First-principles data

CoRhSi<sub>4</sub> (space group P4/mmm, tetragonal) was studied in r2SCAN (remark: doubtful: the cell and its end members may not have kept one structure), where its ΔE<sub>mix</sub> vs. Fm-3m CoSi<sub>2</sub> and Fm-3m RhSi<sub>2</sub> equals -8.674 meV/atom.